Calculated properties

Within PBEsol ΔSCF on r²SCAN+rVV10 geometries, a surface W atom (bonded to H and 10 W, and to C of the adsorbate; level with the adsorbate-free surface's top heavy atom; one of 2 alike) beside intact adsorbed tricarbonyl(1,3-cyclohexadiene)ruthenium on pristine tungsten (110) substrate (adsorbate coverage of 0.88 per nm²) (remark: its lab check passed, but had no case like this; partly dissociated, with a bond stretched by over 18%) is found to have a core-level W 4f7/2 binding energy (from the Fermi level, calibrated to one measured line) of 31.18 eV and a core-level W 4f7/2 binding-energy shift (relative to the substrate's own line) of -0.21 eV.